Simulation summary

monoclinic hafnium(IV) oxide (space group P2_1/c, monoclinic), Ti–Si defect pair (Ti_Hf–Si_Hf), in its lowest form at each charge | HSE06 (remark: the supercell may bias an open shell's anisotropy; its two charges lie on unlike sites or axes; it may have changed its form; not checked against measurements) | Fermi level above EV at which the stable charge state changes between 0 and -1, with -2% biaxial strain in the (001) plane 4.014 eV
hexagonal lanthanum sesquioxide, Zr–F defect pair (Zr_La–F_O), in its lowest form at each charge | HSE06 (remark: the supercell may bias an open shell's anisotropy; it may have changed its form; not checked against measurements) | Fermi level above EV at which the stable charge state changes between +1 and 0, with -2% biaxial strain in the (001) plane 4.739 eV
gallium mononitride (GaN), vacancy–Sn defect pair (Va_N–Sn_Ga), in its lowest form at each charge | HSE06 (remark: it may have changed its form; not checked against measurements) | Fermi level above EV at which the stable charge state changes between +2 and +1, with -2% biaxial strain in the (001) plane 2.312 eV
wurtzite AlN (space group P63mc), B on Al's site next to Zr on Al's site, in its lowest form at each charge | HSE06 (remark: its two charges lie on unlike sites or axes; it may have changed its form; not checked against measurements) | Fermi level above EV at which the stable charge state changes between 0 and -1, with -2% biaxial strain in the (001) plane 5.295 eV
rutile tin(IV) oxide, Fe dopant on a Sn site, in its lowest form at each charge | HSE06 (remark: the supercell may bias an open shell's anisotropy; it may have changed its form; not checked against measurements) | Fermi level above EV at which the stable charge state changes between +1 and 0, with -2% biaxial strain in the (001) plane 0.704 eV